## RhTe4Zr (P-3m1)
r²SCAN+rVV10 results
calculated density: 7.12 g/cm³
E_hull (compound itself excluded from the hull): 47 meV/atom
E_coh: 4.36 eV per atom
DOS(EF): 0.57 per eV per atom

## In2N2W (P-6)
r2SCAN meta-GGA results
calculated density: 8.94 g/cm³
E_coh: 4.71 eV per atom
DOS(EF): 0.32 per eV per atom

## Cs4HI3O (P4mm)
r2SCAN meta-GGA results
calculated density: 4.09 g/cm³
E_coh: 2.93 eV per atom

## TiNi (nitinol) (P2/m), no spin
r2SCAN meta-GGA results
calculated density: 6.69 g/cm³
DOS(EF): 1.119 per eV per atom
expt.: TiNi (phase not stated): density = 6450 kg/m³

## BIrMn (Pnma)
r2SCAN meta-GGA results
calculated density: 12.31 g/cm³
E_coh: 5.96 eV per atom
DOS(EF): 0.29 per eV per atom

## CaP2Si (I-42d)
r2SCAN meta-GGA results
calculated density: 2.50 g/cm³
E_hull (compound itself excluded from the hull): 28 meV/atom
E_coh: 4.18 eV per atom

## BiO4Pt (R-3m)
r²SCAN+rVV10 results
calculated density: 10.75 g/cm³
E_hull (compound itself excluded from the hull): 367 meV/atom
E_coh: 3.98 eV per atom
DOS(EF): 0.38 per eV per atom

## CoGd (I4_1/amd)
r2SCAN meta-GGA results
calculated density: 8.35 g/cm³
E_hull (compound itself excluded from the hull): 17 meV/atom
E_coh: 4.44 eV per atom
DOS(EF): 0.70 per eV per atom

## Fe9(OH)27·5H2O (P1)
r²SCAN+U+rVV10 results
calculated density: 2.80 g/cm³
E_hull (compound itself excluded from the hull): 47 meV/atom

## Cu3PdSbSe5 (P2_12_12_1)
r²SCAN+rVV10 results
calculated density: 5.98 g/cm³
E_hull (compound itself excluded from the hull): 91 meV/atom
E_coh: 3.49 eV per atom
DOS(EF): 0.36 per eV per atom

## Pt2Se4Te (P2_1/m)
r²SCAN+rVV10 results
calculated density: 9.04 g/cm³
E_hull (compound itself excluded from the hull): 50 meV/atom
E_coh: 3.98 eV per atom
DOS(EF): 0.24 per eV per atom

## AlNO4 (Pcca)
r²SCAN+rVV10 results
calculated density: 2.75 g/cm³
E_hull (compound itself excluded from the hull): 48 meV/atom
E_coh: 4.80 eV per atom

## Cu2Zn (Fm-3m)
r2SCAN meta-GGA results
calculated density: 8.80 g/cm³
E_hull (compound itself excluded from the hull): 11 meV/atom
E_coh: 3.16 eV per atom
DOS(EF): 0.23 per eV per atom

## RbCo3Ru4O12 (Im-3)
r2SCAN meta-GGA results
calculated density: 6.90 g/cm³
E_hull (compound itself excluded from the hull): 90 meV/atom
E_coh: 4.91 eV per atom
DOS(EF): 0.18 per eV per atom

## BMnO5Y (Pmmn)
r²SCAN+U results
calculated density: 3.81 g/cm³
E_hull (compound itself excluded from the hull): 235 meV/atom

## GeO2Si2 (C2)
r2SCAN meta-GGA results
calculated density: 3.07 g/cm³
E_hull (compound itself excluded from the hull): 60 meV/atom
E_coh: 5.53 eV per atom

## Cu5FTe2 (P-1)
r²SCAN+rVV10 results
calculated density: 7.05 g/cm³
E_hull (compound itself excluded from the hull): 41 meV/atom
E_coh: 3.68 eV per atom
DOS(EF): 0.23 per eV per atom

## GaGe2InTe (R3m)
r²SCAN+rVV10 results
calculated density: 5.87 g/cm³
E_hull (compound itself excluded from the hull): 150 meV/atom
E_coh: 3.29 eV per atom
DOS(EF): 0.33 per eV per atom

## CrRuSiTi (F-43m)
r2SCAN meta-GGA results
calculated density: 7.22 g/cm³
E_hull (compound itself excluded from the hull): 119 meV/atom
E_coh: 5.36 eV per atom
DOS(EF): 0.92 per eV per atom

## Ti2MnFeRuCu (Pmm2)
r2SCAN meta-GGA results
calculated density: 7.52 g/cm³
E_hull (compound itself excluded from the hull): 105 meV/atom
E_coh: 4.86 eV per atom
DOS(EF): 0.40 per eV per atom

## NbSb2Ta (C2/m)
r²SCAN+rVV10 results
calculated density: 10.12 g/cm³
E_hull (compound itself excluded from the hull): 61 meV/atom
E_coh: 5.42 eV per atom
DOS(EF): 0.39 per eV per atom

## F4N2NiO2 (Pnnm)
r²SCAN+rVV10 results
calculated density: 3.16 g/cm³
E_hull (compound itself excluded from the hull): 25 meV/atom
E_coh: 3.74 eV per atom

## Fe2GeNb4 (Cmmm)
DFT (PBEsol) results
calculated density: 8.89 g/cm³
DOS(EF): 0.73 per eV per atom

## La3ScO6 (R-3)
r2SCAN meta-GGA results
calculated density: 5.61 g/cm³
E_hull (compound itself excluded from the hull): 44 meV/atom
E_coh: 7.00 eV per atom